1. K2TaNbO6 (Pm): PBEsol calculated minimum direct band gap 2.163 eV